{"compound": "m-zirconium oxide", "system": "Pd incorporated on the Zr sublattice (Pd_Zr), charge +1, spin 1/2, about C1 symmetry, nucleus: Zr with 7 O at 2.03 to 2.39 Å, 2.39 Å from the atom with the most spin", "method": "PBEsol on HSE06 geometries", "remark": "hardly checked against measurements for such a metal; a lower, rearranged state exists; the isotropic part is numerically unsure by about 3 MHz; the isotropic part lacks core polarization", "⁹¹Zr Fermi contact term A_iso [MHz]": 5.52}
{"compound": "hafnium zirconate", "space_group": "Pc", "system": "defect pair of Al incorporated on the Hf sublattice and Ta incorporated on the Hf sublattice (Al_Hf–Ta_Hf), polar orthorhombic phase, Hf and Zr in alternate (001) planes, charge +1, spin 1/2, about C1 symmetry, nucleus: Zr with 7 O at 2.01 to 2.37 Å, 2.37 Å from the atom with the most spin", "method": "r2SCAN on HSE06 geometries", "remark": "the isotropic part is numerically unsure by about 3 MHz; the isotropic part lacks core polarization; in a test radical the isotropic part was over 25% off the all-electron value", "⁹¹Zr Fermi contact term A_iso [MHz]": 3.22}